Simulation summary

Task: estimate the DFT (PBEsol) result for Ba3 Be1 N2 O1 [#123].
Answer: formation energy per atom -1.27 eV atom⁻¹

Q: What does DFT (PBEsol) give for Cd1 Cl1 I1 O2 Pb1 Sr1 [#8]?
A: The bulk modulus is 29 GPa.

Task: estimate the DFT-LDA result for ordered Cs$_{1.5}$Rb$_{0.5}$AuP [#6].
Answer: formation energy per atom -0.51 eV atom⁻¹

Task: estimate the DFT (PBEsol) result for BaAg2SiTeS2Se [Cm].
Answer: hole conductivity effective mass (directional harmonic mean) 0.411 m₀ and largest normal-mode wavenumber at the simulation cell's Brillouin-zone center 513.7 1/cm